## L12 Pt3Fe, double counting: fixed, kelvin: 600
PBEsol+DMFT at 600 K with a fixed double counting, paramagnetic results
paramagnet's gap by DMFT: 0.0 eV
paramagnet's largest lasting local moment along one axis by DMFT: 2.9 μB
largest instantaneous local moment along one axis by DMFT: 3.07 μB

## VO [C2/m], double counting: following, kelvin: 600
PBEsol+DMFT at 600 K, paramagnetic results
paramagnet's gap by DMFT: 0.0 eV
mass enhancement by DMFT: 4.0
electronic heat capacity coefficient γ by DMFT, per formula unit: 25.2 mJ/(mol K²)
paramagnet's largest lasting local moment along one axis by DMFT: 1.7 μB
largest instantaneous local moment along one axis by DMFT: 2.30 μB

## layered perovskite MnK2F4, double counting: following, kelvin: 600
PBEsol+DMFT at 600 K, paramagnetic results
paramagnet's gap by DMFT: 6.2 eV
paramagnet's largest lasting local moment along one axis by DMFT: 4.9 μB
largest instantaneous local moment along one axis by DMFT: 4.92 μB

## Ga3Ti5 [I4/mcm], double counting: fixed, kelvin: 600
PBEsol+DMFT at 600 K with a fixed double counting, paramagnetic results
paramagnet's gap by DMFT: 0.0 eV
mass enhancement by DMFT: 1.3
electronic heat capacity coefficient γ by DMFT, per formula unit: 36.7 mJ/(mol K²)
paramagnet's largest lasting local moment along one axis by DMFT: 0.4 μB
largest instantaneous local moment along one axis by DMFT: 1.67 μB

## Mn2N [P4/nmm], double counting: following, kelvin: 600
PBEsol+DMFT at 600 K, paramagnetic results
paramagnet's gap by DMFT: 0.0 eV
paramagnet's largest lasting local moment along one axis by DMFT: 4.2 μB
largest instantaneous local moment along one axis by DMFT: 4.27 μB

## VMg3O4 [P2/c], double counting: following, kelvin: 600
PBEsol+DMFT at 600 K, paramagnetic results
paramagnet's gap by DMFT: 3.6 eV
paramagnet's largest lasting local moment along one axis by DMFT: 2.9 μB
largest instantaneous local moment along one axis by DMFT: 2.98 μB

## KV4O8 [I4/m], double counting: following, kelvin: 600
PBEsol+DMFT at 600 K, paramagnetic results
paramagnet's gap by DMFT: 0.0 eV
mass enhancement by DMFT: 3.2
electronic heat capacity coefficient γ by DMFT, per formula unit: 117.5 mJ/(mol K²)
paramagnet's largest lasting local moment along one axis by DMFT: 1.1 μB
largest instantaneous local moment along one axis by DMFT: 1.68 μB

## NaV2O4 [Cmcm], double counting: following, kelvin: 600
PBEsol+DMFT at 600 K, paramagnetic results
paramagnet's gap by DMFT: 0.0 eV
mass enhancement by DMFT: 2.8
electronic heat capacity coefficient γ by DMFT, per formula unit: 66.5 mJ/(mol K²)
paramagnet's largest lasting local moment along one axis by DMFT: 1.0 μB
largest instantaneous local moment along one axis by DMFT: 1.77 μB

## FeZrSb [Pnma], double counting: fixed, kelvin: 600
PBEsol+DMFT at 600 K with a fixed double counting, paramagnetic results
paramagnet's gap by DMFT: 0.0 eV
mass enhancement by DMFT: 2.2
electronic heat capacity coefficient γ by DMFT, per formula unit: 18.2 mJ/(mol K²)
paramagnet's largest lasting local moment along one axis by DMFT: 0.9 μB
largest instantaneous local moment along one axis by DMFT: 1.93 μB

## CoMnSmSiC [C2/m], double counting: fixed, kelvin: 600
PBEsol+DMFT at 600 K with a fixed double counting, paramagnetic results
remark: 4f levels left out; 4f moments left out
paramagnet's gap by DMFT: 0.0 eV
mass enhancement by DMFT: 3.0
electronic heat capacity coefficient γ by DMFT, per formula unit: 41.4 mJ/(mol K²)
lasting local moment by DMFT: 1.6 μB
instantaneous local moment by DMFT: 2.47 μB

## MnNiMg4Li2O8 [C2/m], double counting: following, kelvin: 600
PBEsol+DMFT at 600 K, paramagnetic results
paramagnet's gap by DMFT: 2.2 eV
paramagnet's largest lasting local moment along one axis by DMFT: 3.0 μB
largest instantaneous local moment along one axis by DMFT: 3.23 μB

## Li3Mn2In3O8 [R3m], double counting: following, kelvin: 600
PBEsol+DMFT at 600 K, paramagnetic results
paramagnet's gap by DMFT: 2.1 eV
paramagnet's largest lasting local moment along one axis by DMFT: 4.8 μB
largest instantaneous local moment along one axis by DMFT: 4.82 μB

## Fe4H [I-42m], double counting: fixed, kelvin: 600
PBEsol+DMFT at 600 K with a fixed double counting, paramagnetic results
paramagnet's gap by DMFT: 0.0 eV
paramagnet's largest lasting local moment along one axis by DMFT: 1.8 μB
largest instantaneous local moment along one axis by DMFT: 2.37 μB

## HgFe4Sb12 [Im-3], double counting: fixed, kelvin: 600
PBEsol+DMFT at 600 K with a fixed double counting, paramagnetic results
paramagnet's gap by DMFT: 0.0 eV
mass enhancement by DMFT: 2.0
electronic heat capacity coefficient γ by DMFT, per formula unit: 163.7 mJ/(mol K²)
paramagnet's largest lasting local moment along one axis by DMFT: 1.1 μB
largest instantaneous local moment along one axis by DMFT: 1.90 μB

## V3AgS6 [P31m], double counting: fixed, kelvin: 600
PBEsol+DMFT at 600 K with a fixed double counting, paramagnetic results
paramagnet's gap by DMFT: 0.0 eV
mass enhancement by DMFT: 1.7
electronic heat capacity coefficient γ by DMFT, per formula unit: 50.5 mJ/(mol K²)
paramagnet's largest lasting local moment along one axis by DMFT: 0.6 μB
largest instantaneous local moment along one axis by DMFT: 1.88 μB

## TiBr3 [Pm-3m], double counting: following, kelvin: 600
PBEsol+DMFT at 600 K, paramagnetic results
paramagnet's gap by DMFT: 0.0 eV
mass enhancement by DMFT: 2.2
electronic heat capacity coefficient γ by DMFT, per formula unit: 16.7 mJ/(mol K²)
paramagnet's largest lasting local moment along one axis by DMFT: 0.7 μB
largest instantaneous local moment along one axis by DMFT: 1.51 μB

## Al3Mn4Si5 [P4mm], double counting: fixed, kelvin: 600
PBEsol+DMFT at 600 K with a fixed double counting, paramagnetic results
paramagnet's gap by DMFT: 0.0 eV
mass enhancement by DMFT: 1.6
electronic heat capacity coefficient γ by DMFT, per formula unit: 26.6 mJ/(mol K²)
paramagnet's largest lasting local moment along one axis by DMFT: 0.5 μB
largest instantaneous local moment along one axis by DMFT: 1.83 μB

## FeMn3Sb4 [P-3m1], double counting: fixed, kelvin: 600
PBEsol+DMFT at 600 K with a fixed double counting, paramagnetic results
paramagnet's gap by DMFT: 0.0 eV
paramagnet's largest lasting local moment along one axis by DMFT: 3.4 μB
largest instantaneous local moment along one axis by DMFT: 3.60 μB

## CuRh2O4 [I41/amd], double counting: following, kelvin: 600
PBEsol+DMFT at 600 K, paramagnetic results
paramagnet's gap by DMFT: 0.0 eV
mass enhancement by DMFT: 1.0
electronic heat capacity coefficient γ by DMFT, per formula unit: 20.5 mJ/(mol K²)
paramagnet's largest lasting local moment along one axis by DMFT: 0.0 μB
largest instantaneous local moment along one axis by DMFT: 1.06 μB

## perovskite CrCaO3, double counting: following, kelvin: 600
PBEsol+DMFT at 600 K, paramagnetic results
paramagnet's gap by DMFT: 0.0 eV
mass enhancement by DMFT: 3.4
electronic heat capacity coefficient γ by DMFT, per formula unit: 36.1 mJ/(mol K²)
paramagnet's largest lasting local moment along one axis by DMFT: 1.8 μB
largest instantaneous local moment along one axis by DMFT: 2.30 μB

## Ti2MgO4 [R3m], double counting: following, kelvin: 600
PBEsol+DMFT at 600 K, paramagnetic results
paramagnet's gap by DMFT: 0.0 eV
mass enhancement by DMFT: 1.9
electronic heat capacity coefficient γ by DMFT, per formula unit: 22.5 mJ/(mol K²)
paramagnet's largest lasting local moment along one axis by DMFT: 0.5 μB
largest instantaneous local moment along one axis by DMFT: 1.36 μB

## Mn4FeGe [I41/amd], double counting: fixed, kelvin: 600
PBEsol+DMFT at 600 K with a fixed double counting, paramagnetic results
paramagnet's gap by DMFT: 0.0 eV
paramagnet's largest lasting local moment along one axis by DMFT: 2.9 μB
largest instantaneous local moment along one axis by DMFT: 3.23 μB

## spinel Fe2CoO4, double counting: following, kelvin: 600
PBEsol+DMFT at 600 K, paramagnetic results
paramagnet's gap by DMFT: 4.3 eV
paramagnet's largest lasting local moment along one axis by DMFT: 4.7 μB
largest instantaneous local moment along one axis by DMFT: 4.76 μB

## PtCo2Ti [P4/mmm], kelvin: 600
PBEsol+DMFT at 600 K, paramagnetic results
paramagnet's gap by DMFT: 0.0 eV

## RuBaO3 [P6_3/mmc], double counting: following, kelvin: 600
PBEsol+DMFT at 600 K, paramagnetic results
paramagnet's gap by DMFT: 0.0 eV
mass enhancement by DMFT: 2.0
electronic heat capacity coefficient γ by DMFT, per formula unit: 22.7 mJ/(mol K²)
paramagnet's largest lasting local moment along one axis by DMFT: 0.8 μB
largest instantaneous local moment along one axis by DMFT: 1.67 μB

## FeErC2 [Amm2]
PBEsol+DMFT at 600 K with a fixed double counting, paramagnetic results
remark: 4f levels left out; 4f moments left out
paramagnet's gap by DMFT: 0.0 eV
mass enhancement by DMFT: 1.6
electronic heat capacity coefficient γ by DMFT, per formula unit: 13.7 mJ/(mol K²)
instantaneous local moment by DMFT: 1.84 μB
lasting local moment by DMFT: 0.6 μB

## MnYB4 [Cmmm], double counting: fixed, kelvin: 600
PBEsol+DMFT at 600 K with a fixed double counting, paramagnetic results
paramagnet's gap by DMFT: 0.0 eV
mass enhancement by DMFT: 2.1
electronic heat capacity coefficient γ by DMFT, per formula unit: 17.9 mJ/(mol K²)
paramagnet's largest lasting local moment along one axis by DMFT: 0.9 μB
largest instantaneous local moment along one axis by DMFT: 2.10 μB

## NiCo3Mn2Ge2 [Pn-3m], double counting: fixed, kelvin: 1200
PBEsol+DMFT at 1200 K with a fixed double counting, paramagnetic results
paramagnet's gap by DMFT: 0.0 eV
paramagnet's largest lasting local moment along one axis by DMFT: 3.4 μB
largest instantaneous local moment along one axis by DMFT: 3.54 μB

## Ti2Cs2As2O [C2/m], double counting: fixed, kelvin: 600
PBEsol+DMFT at 600 K with a fixed double counting, paramagnetic results
paramagnet's gap by DMFT: 0.0 eV
mass enhancement by DMFT: 1.8
electronic heat capacity coefficient γ by DMFT, per formula unit: 30.4 mJ/(mol K²)
paramagnet's largest lasting local moment along one axis by DMFT: 0.5 μB
largest instantaneous local moment along one axis by DMFT: 1.57 μB

## Co2ZrHf [Fm-3m], double counting: fixed, kelvin: 600
PBEsol+DMFT at 600 K with a fixed double counting, paramagnetic results
paramagnet's gap by DMFT: 0.0 eV
mass enhancement by DMFT: 1.6
electronic heat capacity coefficient γ by DMFT, per formula unit: 16.2 mJ/(mol K²)
paramagnet's largest lasting local moment along one axis by DMFT: 0.4 μB
largest instantaneous local moment along one axis by DMFT: 1.48 μB

## Co3NbN4 [P-43m], double counting: fixed, kelvin: 600
PBEsol+DMFT at 600 K with a fixed double counting, paramagnetic results
paramagnet's gap by DMFT: 0.0 eV
mass enhancement by DMFT: 2.5
electronic heat capacity coefficient γ by DMFT, per formula unit: 64.2 mJ/(mol K²)
paramagnet's largest lasting local moment along one axis by DMFT: 1.0 μB
largest instantaneous local moment along one axis by DMFT: 1.84 μB

## NiAs-type CoSb, double counting: fixed, kelvin: 600
PBEsol+DMFT at 600 K with a fixed double counting, paramagnetic results
paramagnet's gap by DMFT: 0.0 eV
mass enhancement by DMFT: 1.4
electronic heat capacity coefficient γ by DMFT, per formula unit: 4.3 mJ/(mol K²)
paramagnet's largest lasting local moment along one axis by DMFT: 0.2 μB
largest instantaneous local moment along one axis by DMFT: 1.38 μB